Calculated properties

InSi18As6 in P-31m, No. 162 | r²SCAN, quasi-harmonic to first order | αV/3 at room temperature (r2SCAN) 11.4 10⁻⁶/K | average Grüneisen parameter at room temperature (r2SCAN) 0.57 | r2SCAN thermal pressure coefficient at room temperature 0.87 MPa/K | r2SCAN lattice thermal expansion coefficient (1/a)(da/dT) at room temperature 3.3 10⁻⁶/K | coefficient of thermal expansion αb in the b direction at room temperature calculated with r2SCAN 3.3 10⁻⁶/K | αc (300 K, r²SCAN) 27.7 10⁻⁶/K
Ca2Ta2O7 in Fd-3m, No. 227 | r²SCAN, quasi-harmonic to first order | αV/3 at room temperature (r2SCAN) 7.0 10⁻⁶/K | linear thermal expansivity α averaged from 300 K to 1000 K using the r2SCAN meta-GGA 8.2 10⁻⁶/K | average Grüneisen parameter at room temperature (r2SCAN) 1.35 | r2SCAN thermal pressure coefficient at room temperature 3.39 MPa/K
LuPuO4 in R-3m | r²SCAN, quasi-harmonic to first order | αV/3 at room temperature (r2SCAN) 8.8 10⁻⁶/K | linear thermal expansivity α averaged from 300 K to 1000 K using the r2SCAN meta-GGA 9.9 10⁻⁶/K | average Grüneisen parameter at room temperature (r2SCAN) 1.92 | r2SCAN thermal pressure coefficient at room temperature 5.19 MPa/K
CuV2O6 in P21/c | r²SCAN, quasi-harmonic to first order | αV/3 at room temperature (r2SCAN) 9.2 10⁻⁶/K | linear thermal expansivity α averaged from 300 K to 1000 K using the r2SCAN meta-GGA 10.5 10⁻⁶/K | average Grüneisen parameter at room temperature (r2SCAN) 0.46 | r2SCAN thermal pressure coefficient at room temperature 1.07 MPa/K
Al2W3N6 in P6_3/mcm, No. 193 | r²SCAN, quasi-harmonic to first order | αV/3 at room temperature (r2SCAN) 4.6 10⁻⁶/K | linear thermal expansivity α averaged from 300 K to 1000 K using the r2SCAN meta-GGA 6.1 10⁻⁶/K | average Grüneisen parameter at room temperature (r2SCAN) 1.45 | r2SCAN thermal pressure coefficient at room temperature 4.07 MPa/K | r2SCAN lattice thermal expansion coefficient (1/a)(da/dT) at room temperature 4.4 10⁻⁶/K | coefficient of thermal expansion αb in the b direction at room temperature calculated with r2SCAN 4.4 10⁻⁶/K
GdSI in Pmmn, No. 59 | r²SCAN+rVV10, quasi-harmonic to first order | αV/3 at room temperature (r2SCAN) 22.1 10⁻⁶/K | average Grüneisen parameter at room temperature (r2SCAN) 0.83 | r2SCAN thermal pressure coefficient at room temperature 0.93 MPa/K | r2SCAN lattice thermal expansion coefficient (1/a)(da/dT) at room temperature 11.2 10⁻⁶/K | coefficient of thermal expansion αb in the b direction at room temperature calculated with r2SCAN 0.2 10⁻⁶/K | αc (300 K, r²SCAN) 55.1 10⁻⁶/K
Hf8In4N5 in R-3m, No. 166 | r²SCAN, quasi-harmonic to first order | αV/3 at room temperature (r2SCAN) 8.3 10⁻⁶/K | linear thermal expansivity α averaged from 300 K to 1000 K using the r2SCAN meta-GGA 9.0 10⁻⁶/K | average Grüneisen parameter at room temperature (r2SCAN) 1.71 | r2SCAN thermal pressure coefficient at room temperature 3.88 MPa/K
LaIrO3 in Pnma, No. 62 | r²SCAN, quasi-harmonic to first order | αV/3 at room temperature (r2SCAN) 6.4 10⁻⁶/K | linear thermal expansivity α averaged from 300 K to 1000 K using the r2SCAN meta-GGA 7.5 10⁻⁶/K | average Grüneisen parameter at room temperature (r2SCAN) 1.43 | r2SCAN thermal pressure coefficient at room temperature 3.74 MPa/K
Ac4Al3CrO12 in Im-3m, No. 229 | r²SCAN, quasi-harmonic to first order | αV/3 at room temperature (r2SCAN) 9.2 10⁻⁶/K | linear thermal expansivity α averaged from 300 K to 1000 K using the r2SCAN meta-GGA 10.6 10⁻⁶/K | average Grüneisen parameter at room temperature (r2SCAN) 1.98 | r2SCAN thermal pressure coefficient at room temperature 5.41 MPa/K
Au2Ti4N3 in P-3m1 | r²SCAN, quasi-harmonic to first order | αV/3 at room temperature (r2SCAN) 9.7 10⁻⁶/K | linear thermal expansivity α averaged from 300 K to 1000 K using the r2SCAN meta-GGA 10.8 10⁻⁶/K | average Grüneisen parameter at room temperature (r2SCAN) 2.11 | r2SCAN thermal pressure coefficient at room temperature 5.88 MPa/K | r2SCAN lattice thermal expansion coefficient (1/a)(da/dT) at room temperature 10.5 10⁻⁶/K | coefficient of thermal expansion αb in the b direction at room temperature calculated with r2SCAN 10.5 10⁻⁶/K
Cs4In3AlSi2P8 in P2_12_12, No. 18 | r²SCAN+rVV10, quasi-harmonic to first order | αV/3 at room temperature (r2SCAN) 14.9 10⁻⁶/K | linear thermal expansivity α averaged from 300 K to 1000 K using the r2SCAN meta-GGA 15.5 10⁻⁶/K | average Grüneisen parameter at room temperature (r2SCAN) 1.05 | r2SCAN thermal pressure coefficient at room temperature 1.41 MPa/K